First-principles data

* SnCdAu2Se4 (space group #121): SevenNet-l3i5 (machine-learned potential) volume 29 Å³/atom
* In2B2PSb3 (space group #156): hybrid DFT (HSE06) volume 24 Å³/atom